{"compound": "Zn7Ir", "space_group": "Fm-3m, no. 225", "method": "mBEEF", "DOS within ~0.2 eV of EF [states/eV per atom]": 0.417}
{"compound": "WTi2Ge2Si4", "space_group": "C2/m", "method": "MS-B86bl", "remark": "doubtful: it includes the strain energy of another functional's geometry", "heat of formation [eV/atom]": -0.29}
{"compound": "4H-ZnS", "space_group": "P63mc", "system": "+1% biaxial strain in the (11-20) plane, other dimensions held", "method": "DFT (r2SCAN)", "absorption edge at α = 10 μm⁻¹ [eV]": 4.093, "reflectivity at 589 nm [%]": 18.24, "index of refraction n for 589 nm light": 2.491, "imaginary part of the refractive index at 589 nm": 0.000, "index of refraction n for 193 nm light": 2.904, "imaginary part of the refractive index at 193 nm": 1.967, "expt.": "unstrained ZnS (sphalerite, F-43m): refractive index = 2.37 (at 589 nm, mineral)"}
{"compound": "GaZn2Y3", "space_group": "P-3m1, no. 164", "system": "+2.4% biaxial strain in the (0001) plane", "method": "DFT (r2SCAN)", "a-axis lattice constant [Å]": 5.163, "lattice constant c [Å]": 6.128, "density [g/cc]": 5.484, "nearest-neighbor distance averaged over all atoms [Å]": 3.016, "shortest bond length from Y to its first coordination sphere [Å]": 2.993, "d_max from Y to its first coordination shell [Å]": 3.620}
{"compound": "Mo2ZrSe8", "space_group": "P-3m1, no. 164", "method": "r²SCAN+D3(BJ)", "a-axis lattice constant [Å]": 7.569, "lattice constant c [Å]": 6.318, "density [g/cc]": 4.846, "nearest-neighbor distance averaged over all atoms [Å]": 2.325}
{"compound": "GaPtHfLi", "space_group": "F-43m, no. 216", "method": "DFT (r2SCAN)", "heat of formation [eV/atom]": -0.92}
{"compound": "eriochalcite (H4CuO2Cl2)", "method": "TASK", "remark": "doubtful", "conduction-band effective mass [m0]": 3.24}
{"compound": "Be3ZnSTe3", "space_group": "R3m", "method": "DFT-PBEsol", "elastic modulus C33 [GPa]": 127.9, "elastic modulus C44 [GPa]": 34.57, "isotropic Poisson ratio (VRH)": 0.249, "polycrystalline longitudinal elastic wave velocity vl [km/s]": 4.817, "transverse sound velocity vt of the polycrystalline aggregate [km/s]": 2.786, "Debye temperature ΘD from the average sound velocity [K]": 332.5}
{"compound": "Ti4Ru5Al", "space_group": "P4/mmm", "method": "DFT (r2SCAN)", "density [g/cc]": 8.439, "nearest-neighbor distance averaged over all atoms [Å]": 2.625, "a-axis lattice constant [Å]": 3.058, "lattice constant c [Å]": 15.22, "average Ti-site bond length (12 nearest neighbors) [Å]": 2.781}
{"compound": "ZnPdLa2O6", "space_group": "R-3, no. 148", "method": "DFT (r2SCAN)", "volume per atom [Å³/atom]": 12.4}
{"compound": "InLa5Se4", "space_group": "I4/m, no. 87", "method": "hybrid DFT (HSE06)", "DOS within ~0.2 eV of EF [states/eV per atom]": 0.342}
{"compound": "W4Nb2TaHf", "space_group": "C2/m, no. 12", "method": "PET-OMat-S (machine-learned potential)", "lowest ω_opt(Γ) (< 0 if imaginary) [cm-1]": 114.3}
{"compound": "GaAsO4", "space_group": "P21/c", "system": "on the lattice of ScAsO4", "method": "PBEsol0", "theoretical minimum vertical band gap [eV]": 2.430}
{"compound": "AlGa5N2As4", "space_group": "Cm, no. 8", "system": "+3% uniaxial strain along [001], other dimensions held", "method": "DFT (r2SCAN)", "nearest-neighbor distance averaged over all atoms [Å]": 2.185, "shortest bond length from As to its first coordination sphere [Å]": 2.387, "d_max from As to its first coordination shell [Å]": 2.605}
{"compound": "Pb5Se4Te", "space_group": "P63/mmc, no. 194", "method": "PET-OMat-S (machine-learned potential)", "volume per atom [Å³/atom]": 38.3}
{"compound": "Pb4STe3", "space_group": "R-3m, no. 166", "system": "-1.5% biaxial strain in the (0001) plane", "method": "DFT-PBEsol", "elastic strain energy [meV atom⁻¹]": 2.977, "direction-averaged in-plane stress σip (positive for tension) [GPa]": -1.022}
{"compound": "GaInSTe", "space_group": "Ima2, no. 46", "system": "at 6 GPa", "method": "PET-OMat-S (machine-learned potential)", "volume per atom [Å³/atom]": 23.5}
{"compound": "ZnCdS2", "space_group": "P-4m2, no. 115", "method": "vdW-DF-cx", "theoretical minimum vertical band gap [eV]": 1.567}
{"compound": "BaGe3Te4", "space_group": "Pm, no. 6", "method": "DFT (LDA)", "remark": "doubtful: it includes the strain energy of another functional's geometry", "heat of formation [eV/atom]": -0.46}
{"compound": "Bi3Ca8SbO2", "space_group": "Amm2, no. 38", "method": "DFT (r2SCAN)", "volume per atom [Å³/atom]": 26.4}
{"compound": "PbSn3Au2", "space_group": "P42/mcm, no. 132", "method": "PET-OMat-S (machine-learned potential)", "heat of formation [eV/atom]": -0.13}
{"compound": "Bi4Sc2Ba3", "space_group": "C2/m, no. 12", "system": "-0.75% biaxial strain in the (100) plane", "method": "DFT (r2SCAN)", "theoretical energy gap [eV]": 0.58}
{"compound": "V2UO6", "space_group": "C2/m, no. 12", "method": "OFR2", "net magnetization [Bohr magnetons per atom]": 0.44}
{"compound": "NiBa2As2", "space_group": "I4/mmm, no. 139", "method": "hybrid DFT (HSE06)", "remark": "doubtful: it includes the strain energy of another functional's geometry", "heat of formation [eV/atom]": -0.89}
{"compound": "NiCo2Fe5", "space_group": "Cmm2, no. 35", "method": "EAM (force field)", "volume per atom [Å³/atom]": 11.5}
{"compound": "TiPt", "space_group": "C2/m, no. 12", "method": "HISS", "theoretical energy gap [eV]": 0.00}
{"compound": "Mg3PtAu2", "space_group": "P4/mmm", "method": "OFR2", "DOS within ~0.2 eV of EF [states/eV per atom]": 0.314}
{"compound": "HfSi4C4Sn", "space_group": "Cm", "system": "+1.5% biaxial strain in the (001) plane", "method": "DFT (r2SCAN)", "elastic strain energy [meV atom⁻¹]": 5.633, "direction-averaged in-plane stress σip (positive for tension) [GPa]": 4.298}
{"compound": "ZnAu2GeS4", "space_group": "Pmn21, no. 31", "method": "DFT-PBEsol", "volume per atom [Å³/atom]": 20.7}
{"compound": "AlPtCoTi", "space_group": "I-4m2, no. 119", "method": "DFT (LDA)", "DOS within ~0.2 eV of EF [states/eV per atom]": 0.557, "mean Fermi velocity ⟨vF⟩ [10⁵ m/s]": 2.179}
{"compound": "NiMn4Ta5", "space_group": "P4/mmm, no. 123", "system": "+1% biaxial strain in the (001) plane", "method": "r²SCAN+SOC", "theoretical energy gap [eV]": 0.00}
{"compound": "La3RuGa", "space_group": "Fmmm", "system": "+3% shear strain between [001] and [100]", "method": "PET-MAD-S 1.6 (machine-learned potential)", "elastic strain energy [meV atom⁻¹]": 0.891, "τ [GPa]": 0.369}